DFT results

SrCu2(BO3)2 [I-42m] by DFT-r2SCAN => phonon contribution to the Helmholtz free energy (T = 50 K) 89 meV per atom, phonon contribution to the Helmholtz free energy (T = 100 K) 87 meV per atom, phonon contribution to the Helmholtz free energy (T = 200 K) 77 meV per atom, phonon contribution to the Helmholtz free energy (T = 298 K) 60 meV per atom, phonon contribution to the Helmholtz free energy (T = 600 K) -23 meV per atom, phonon contribution to the Helmholtz free energy (T = 1000 K) -184 meV per atom
I-Cu2WS4 by r2SCAN+rVV10 => phonon contribution to the Helmholtz free energy (T = 50 K) 41 meV per atom, phonon contribution to the Helmholtz free energy (T = 100 K) 38 meV per atom, phonon contribution to the Helmholtz free energy (T = 200 K) 21 meV per atom, phonon contribution to the Helmholtz free energy (T = 298 K) -5 meV per atom, phonon contribution to the Helmholtz free energy (T = 600 K) -127 meV per atom, phonon contribution to the Helmholtz free energy (T = 1000 K) -346 meV per atom
monoclinic Na4CuAuAs2 [C2/m] by DFT-r2SCAN => phonon contribution to the Helmholtz free energy (T = 50 K) 24 meV per atom, phonon contribution to the Helmholtz free energy (T = 100 K) 19 meV per atom, phonon contribution to the Helmholtz free energy (T = 200 K) -5 meV per atom, phonon contribution to the Helmholtz free energy (T = 298 K) -40 meV per atom, phonon contribution to the Helmholtz free energy (T = 600 K) -190 meV per atom, phonon contribution to the Helmholtz free energy (T = 1000 K) -450 meV per atom
rhombohedral RbIO3 [R3m] by DFT-r2SCAN => phonon contribution to the Helmholtz free energy (T = 50 K) 50 meV per atom, phonon contribution to the Helmholtz free energy (T = 100 K) 45 meV per atom, phonon contribution to the Helmholtz free energy (T = 200 K) 25 meV per atom, phonon contribution to the Helmholtz free energy (T = 298 K) -5 meV per atom, phonon contribution to the Helmholtz free energy (T = 600 K) -132 meV per atom, phonon contribution to the Helmholtz free energy (T = 1000 K) -358 meV per atom
monoclinic LaAg2O4 [C2/c] by DFT-r2SCAN => phonon contribution to the Helmholtz free energy (T = 50 K) 53 meV per atom, phonon contribution to the Helmholtz free energy (T = 100 K) 50 meV per atom, phonon contribution to the Helmholtz free energy (T = 200 K) 38 meV per atom, phonon contribution to the Helmholtz free energy (T = 298 K) 17 meV per atom, phonon contribution to the Helmholtz free energy (T = 600 K) -85 meV per atom, phonon contribution to the Helmholtz free energy (T = 1000 K) -278 meV per atom
monoclinic CdAl4O7 [C2/c] by DFT-r2SCAN => phonon contribution to the Helmholtz free energy (T = 50 K) 85 meV per atom, phonon contribution to the Helmholtz free energy (T = 100 K) 84 meV per atom, phonon contribution to the Helmholtz free energy (T = 200 K) 77 meV per atom, phonon contribution to the Helmholtz free energy (T = 298 K) 64 meV per atom, phonon contribution to the Helmholtz free energy (T = 600 K) -8 meV per atom, phonon contribution to the Helmholtz free energy (T = 1000 K) -155 meV per atom
tetragonal Pb2InI5 [I4/mcm] by r2SCAN+rVV10 => phonon contribution to the Helmholtz free energy (T = 50 K) 6 meV per atom, phonon contribution to the Helmholtz free energy (T = 100 K) -8 meV per atom, phonon contribution to the Helmholtz free energy (T = 200 K) -54 meV per atom, phonon contribution to the Helmholtz free energy (T = 298 K) -111 meV per atom, phonon contribution to the Helmholtz free energy (T = 600 K) -332 meV per atom, phonon contribution to the Helmholtz free energy (T = 1000 K) -686 meV per atom
monoclinic NiP2O6 [C2/c] by r2SCAN+U => phonon contribution to the Helmholtz free energy (T = 50 K) 98 meV per atom, phonon contribution to the Helmholtz free energy (T = 100 K) 97 meV per atom, phonon contribution to the Helmholtz free energy (T = 200 K) 90 meV per atom, phonon contribution to the Helmholtz free energy (T = 298 K) 78 meV per atom, phonon contribution to the Helmholtz free energy (T = 600 K) 9 meV per atom, phonon contribution to the Helmholtz free energy (T = 1000 K) -133 meV per atom
tetragonal FeAu [P4/mmm] by DFT-r2SCAN => phonon contribution to the Helmholtz free energy (T = 50 K) 23 meV per atom, phonon contribution to the Helmholtz free energy (T = 100 K) 18 meV per atom, phonon contribution to the Helmholtz free energy (T = 200 K) -6 meV per atom, phonon contribution to the Helmholtz free energy (T = 298 K) -42 meV per atom, phonon contribution to the Helmholtz free energy (T = 600 K) -196 meV per atom, phonon contribution to the Helmholtz free energy (T = 1000 K) -459 meV per atom
triclinic CdV2(P2O7)2 [P-1] by r2SCAN+U => phonon contribution to the Helmholtz free energy (T = 50 K) 94 meV per atom, phonon contribution to the Helmholtz free energy (T = 100 K) 92 meV per atom, phonon contribution to the Helmholtz free energy (T = 200 K) 85 meV per atom, phonon contribution to the Helmholtz free energy (T = 298 K) 71 meV per atom, phonon contribution to the Helmholtz free energy (T = 600 K) -2 meV per atom, phonon contribution to the Helmholtz free energy (T = 1000 K) -149 meV per atom
monoclinic Zn(IO3)2 [P21] by DFT-r2SCAN => phonon contribution to the Helmholtz free energy (T = 50 K) 62 meV per atom, phonon contribution to the Helmholtz free energy (T = 100 K) 59 meV per atom, phonon contribution to the Helmholtz free energy (T = 200 K) 46 meV per atom, phonon contribution to the Helmholtz free energy (T = 298 K) 25 meV per atom, phonon contribution to the Helmholtz free energy (T = 600 K) -76 meV per atom, phonon contribution to the Helmholtz free energy (T = 1000 K) -265 meV per atom
tetragonal SrLa3V4O16 [P-4m2] by DFT-r2SCAN => phonon contribution to the Helmholtz free energy (T = 50 K) 64 meV per atom, phonon contribution to the Helmholtz free energy (T = 100 K) 62 meV per atom, phonon contribution to the Helmholtz free energy (T = 200 K) 51 meV per atom, phonon contribution to the Helmholtz free energy (T = 298 K) 31 meV per atom, phonon contribution to the Helmholtz free energy (T = 600 K) -64 meV per atom, phonon contribution to the Helmholtz free energy (T = 1000 K) -246 meV per atom
rhombohedral Ba4Ir3NbO12 [R-3m] by DFT-r2SCAN => phonon contribution to the Helmholtz free energy (T = 50 K) 58 meV per atom, phonon contribution to the Helmholtz free energy (T = 100 K) 55 meV per atom, phonon contribution to the Helmholtz free energy (T = 200 K) 43 meV per atom, phonon contribution to the Helmholtz free energy (T = 298 K) 23 meV per atom, phonon contribution to the Helmholtz free energy (T = 600 K) -77 meV per atom, phonon contribution to the Helmholtz free energy (T = 1000 K) -266 meV per atom
CaAlSiH [P3m1] by DFT-r2SCAN => phonon contribution to the Helmholtz free energy (T = 50 K) 77 meV per atom, phonon contribution to the Helmholtz free energy (T = 100 K) 76 meV per atom, phonon contribution to the Helmholtz free energy (T = 200 K) 65 meV per atom, phonon contribution to the Helmholtz free energy (T = 298 K) 48 meV per atom, phonon contribution to the Helmholtz free energy (T = 600 K) -41 meV per atom, phonon contribution to the Helmholtz free energy (T = 1000 K) -212 meV per atom
tetragonal KAgO [I4/mmm] by DFT-r2SCAN => phonon contribution to the Helmholtz free energy (T = 50 K) 38 meV per atom, phonon contribution to the Helmholtz free energy (T = 100 K) 33 meV per atom, phonon contribution to the Helmholtz free energy (T = 200 K) 13 meV per atom, phonon contribution to the Helmholtz free energy (T = 298 K) -17 meV per atom, phonon contribution to the Helmholtz free energy (T = 600 K) -150 meV per atom, phonon contribution to the Helmholtz free energy (T = 1000 K) -385 meV per atom
orthorhombic Ag3TaSe2S2 [Cmm2] by r2SCAN+rVV10 => phonon contribution to the Helmholtz free energy (T = 50 K) 28 meV per atom, phonon contribution to the Helmholtz free energy (T = 100 K) 21 meV per atom, phonon contribution to the Helmholtz free energy (T = 200 K) -4 meV per atom, phonon contribution to the Helmholtz free energy (T = 298 K) -41 meV per atom, phonon contribution to the Helmholtz free energy (T = 600 K) -194 meV per atom, phonon contribution to the Helmholtz free energy (T = 1000 K) -457 meV per atom
Nb3Sb [Pm-3n] by DFT-r2SCAN => phonon contribution to the Helmholtz free energy (T = 50 K) 31 meV per atom, phonon contribution to the Helmholtz free energy (T = 100 K) 29 meV per atom, phonon contribution to the Helmholtz free energy (T = 200 K) 12 meV per atom, phonon contribution to the Helmholtz free energy (T = 298 K) -16 meV per atom, phonon contribution to the Helmholtz free energy (T = 600 K) -144 meV per atom, phonon contribution to the Helmholtz free energy (T = 1000 K) -374 meV per atom
tetragonal LaCoSi [P4/nmm] by r2SCAN+rVV10 => phonon contribution to the Helmholtz free energy (T = 50 K) 38 meV per atom, phonon contribution to the Helmholtz free energy (T = 100 K) 35 meV per atom, phonon contribution to the Helmholtz free energy (T = 200 K) 19 meV per atom, phonon contribution to the Helmholtz free energy (T = 298 K) -7 meV per atom, phonon contribution to the Helmholtz free energy (T = 600 K) -128 meV per atom, phonon contribution to the Helmholtz free energy (T = 1000 K) -347 meV per atom
rhombohedral LiIrF6 [R-3] by DFT-r2SCAN => phonon contribution to the Helmholtz free energy (T = 50 K) 55 meV per atom, phonon contribution to the Helmholtz free energy (T = 100 K) 53 meV per atom, phonon contribution to the Helmholtz free energy (T = 200 K) 40 meV per atom, phonon contribution to the Helmholtz free energy (T = 298 K) 18 meV per atom, phonon contribution to the Helmholtz free energy (T = 600 K) -85 meV per atom, phonon contribution to the Helmholtz free energy (T = 1000 K) -279 meV per atom
hexagonal LaZnSn [P63/mmc] by DFT-r2SCAN => phonon contribution to the Helmholtz free energy (T = 50 K) 21 meV per atom, phonon contribution to the Helmholtz free energy (T = 100 K) 15 meV per atom, phonon contribution to the Helmholtz free energy (T = 200 K) -11 meV per atom, phonon contribution to the Helmholtz free energy (T = 298 K) -49 meV per atom, phonon contribution to the Helmholtz free energy (T = 600 K) -208 meV per atom, phonon contribution to the Helmholtz free energy (T = 1000 K) -480 meV per atom
trigonal BaMgO2 [P3121] by DFT-r2SCAN => phonon contribution to the Helmholtz free energy (T = 50 K) 55 meV per atom, phonon contribution to the Helmholtz free energy (T = 100 K) 52 meV per atom, phonon contribution to the Helmholtz free energy (T = 200 K) 39 meV per atom, phonon contribution to the Helmholtz free energy (T = 298 K) 18 meV per atom, phonon contribution to the Helmholtz free energy (T = 600 K) -85 meV per atom, phonon contribution to the Helmholtz free energy (T = 1000 K) -278 meV per atom
monoclinic LiHoW2O8 [P2/c] by DFT-r2SCAN => phonon contribution to the Helmholtz free energy (T = 50 K) 71 meV per atom, phonon contribution to the Helmholtz free energy (T = 100 K) 69 meV per atom, phonon contribution to the Helmholtz free energy (T = 200 K) 59 meV per atom, phonon contribution to the Helmholtz free energy (T = 298 K) 41 meV per atom, phonon contribution to the Helmholtz free energy (T = 600 K) -47 meV per atom, phonon contribution to the Helmholtz free energy (T = 1000 K) -218 meV per atom
CsHSO4 [P21/c] by DFT-r2SCAN => phonon contribution to the Helmholtz free energy (T = 50 K) 113 meV per atom, phonon contribution to the Helmholtz free energy (T = 100 K) 109 meV per atom, phonon contribution to the Helmholtz free energy (T = 200 K) 94 meV per atom, phonon contribution to the Helmholtz free energy (T = 298 K) 73 meV per atom, phonon contribution to the Helmholtz free energy (T = 600 K) -22 meV per atom, phonon contribution to the Helmholtz free energy (T = 1000 K) -195 meV per atom
orthorhombic CaGa2S4 [Cccm] by DFT-r2SCAN => phonon contribution to the Helmholtz free energy (T = 50 K) 40 meV per atom, phonon contribution to the Helmholtz free energy (T = 100 K) 37 meV per atom, phonon contribution to the Helmholtz free energy (T = 200 K) 21 meV per atom, phonon contribution to the Helmholtz free energy (T = 298 K) -4 meV per atom, phonon contribution to the Helmholtz free energy (T = 600 K) -124 meV per atom, phonon contribution to the Helmholtz free energy (T = 1000 K) -341 meV per atom